Computed values

According to SevenNet-l3i5 (machine-learned potential), TaTi [P4/nmm] (-1.5% biaxial strain in the (100) plane) has an energy relative to the unstrained cell of 1.698 meV/atom and a mean in-plane stress, positive in tension of -0.990 GPa.

According to MACE-MPA-0 (machine-learned potential), RbZn4As3 [P4/mmm] (+1% biaxial strain in the (001) plane, other dimensions held) has an energy relative to the unstrained cell of 1.151 meV/atom and a mean in-plane stress, positive in tension of 0.763 GPa.

According to SevenNet-l3i5 (machine-learned potential), intermetallic Sr2Ni6Sn [No. 12] (uniaxial ε_[100] = +1%, ε_⊥ = 0) has an energy relative to the unstrained cell of 0.566 meV/atom and a uniaxial stress, positive in tension of 1.044 GPa.

At the CHGNet 0.3.0 (machine-learned potential) level, intermetallic MnPb4 [No. 69] (+2% biaxial strain parallel to (001)) (remark: not the ground state) shows an energy relative to the unstrained cell of 2.480 meV/atom and a mean in-plane stress, positive in tension of 0.573 GPa.

According to GFN1-xTB (tight binding), GaAl3P4 [Pmm2] (+1.5% biaxial strain in the (100) plane) has an energy relative to the unstrained cell of 3.853 meV/atom and a mean in-plane stress, positive in tension of 1.951 GPa.

At the r²SCAN+D3(BJ)-ATM level, alpha2-AlTi3 (+1% biaxial strain parallel to (11-20)) shows an energy relative to the unstrained cell of 2.299 meV/atom and a mean in-plane stress, positive in tension of 2.294 GPa.

At the DFT (LDA) level, Pb2SSe [No. 123] (+1.5% biaxial strain parallel to (001)) shows an energy relative to the unstrained cell of 5.751 meV/atom and a mean in-plane stress, positive in tension of 2.276 GPa.

According to MACE-MPA-0 (machine-learned potential), SrIrGe3 (strontium iridium germanide) [No. 107] (-0.75% [110] uniaxial strain) has an energy relative to the unstrained cell of 0.292 meV/atom and a uniaxial stress, positive in tension of -0.603 GPa.

At the PET-MAD-S 1.6 (machine-learned potential) level, Cs2GeI6Sn [No. 160] (-1% [11-20] uniaxial strain) (remark: doubtful: the cells may differ in a second way, such as a distortion that only some of them made, so their differences needn't come from the stated change) shows an energy relative to the unstrained cell of -3.100 meV/atom and a uniaxial stress, positive in tension of -0.110 GPa.

According to MACE-MPA-0+D3(BJ) (machine-learned potential), LuOPV [No. 51] ((100) biaxial strain, ε_∥ = +2%, ε_⊥ = 0) has an energy relative to the unstrained cell of 12.02 meV/atom and a mean in-plane stress, positive in tension of 5.486 GPa.

At the Stillinger-Weber (force field) level, CdHg3Te4 (cadmium mercury telluride) [No. 121] (+2% biaxial strain parallel to (100)) shows an energy relative to the unstrained cell of 4.206 meV/atom and a mean in-plane stress, positive in tension of 0.984 GPa.

At the rigid-ion Morse (force field) level, Mg2Zn3O5 (magnesium zinc oxide) [No. 44] (-3% biaxial strain parallel to (001)) shows an energy relative to the unstrained cell of 5.742 meV/atom and a mean in-plane stress, positive in tension of -2.772 GPa.

According to SevenNet-0 (machine-learned potential), Cd4Pb6S5Se4Te [No. 6] (-1.5% [100] uniaxial strain) has an energy relative to the unstrained cell of 0.687 meV/atom and a uniaxial stress, positive in tension of -0.544 GPa.

According to DFT (r2SCAN), ZnO2 (zinc oxide) [No. 205] (-3% [111] uniaxial strain) has an energy relative to the unstrained cell of 5.062 meV/atom and a uniaxial stress, positive in tension of -5.421 GPa.

According to SevenNet-l3i5 (machine-learned potential), intermetallic CaCo5 [No. 191] (+2.4% shear deformation between [11-20] and [1-100]) has an energy relative to the unstrained cell of 0.662 meV/atom and a shear stress of 0.649 GPa.

At the CHGNet 0.3.0 (machine-learned potential) level, NpPd2Si2 [I4/mmm] (+2.4% biaxial strain in the (110) plane) (remark: not the ground state) shows an energy relative to the unstrained cell of 7.916 meV/atom and a mean in-plane stress, positive in tension of 3.301 GPa.

At the PET-OMat-S (machine-learned potential) level, intermetallic TiFe3Al2 [No. 123] (-3.6% biaxial strain parallel to (001)) shows an energy relative to the unstrained cell of 27.26 meV/atom and a mean in-plane stress, positive in tension of -10.44 GPa.

At the r²SCAN+SOC level, SrMgAg2In2 [P-3m1] (-0.5% biaxial strain in the (0001) plane) (remark: doubtful) shows an energy relative to the unstrained cell of 0.654 meV/atom.

According to DFT (r2SCAN), MgZnHg2Te4 (magnesium zinc mercury telluride) [No. 121] (+2% biaxial strain parallel to (001)) has an energy relative to the unstrained cell of 3.537 meV/atom and a mean in-plane stress, positive in tension of 0.842 GPa.

At the PET-OMat-S+D3(BJ) (machine-learned potential) level, α-cristobalite SiO2 [P41212] (+4.5% shear strain between [001] and [100]) shows an energy relative to the unstrained cell of 5.968 meV/atom and a shear stress of 3.065 GPa.

According to MACE-MPA-0 (machine-learned potential), PuB12 (plutonium boride) [No. 225] (uniaxial ε_[001] = +3%, ε_⊥ = 0) has an energy relative to the unstrained cell of 7.264 meV/atom and a uniaxial stress, positive in tension of 9.594 GPa.

According to DFT-PBEsol, intermetallic NbMoIr6 [No. 187] (+0.8% [1-100] uniaxial strain) has an energy relative to the unstrained cell of 1.504 meV/atom and a uniaxial stress, positive in tension of 4.314 GPa.

According to PET-OMat-S (machine-learned potential), intermetallic TaMoRh8 [No. 65] (+2% biaxial strain parallel to (001)) has an energy relative to the unstrained cell of 11.71 meV/atom and a mean in-plane stress, positive in tension of 6.143 GPa.

At the DFT (r2SCAN) level, scheelite-type BaMoO4 [No. 88] (+3% biaxial strain parallel to (001)) shows an energy relative to the unstrained cell of 8.681 meV/atom and a mean in-plane stress, positive in tension of 2.796 GPa.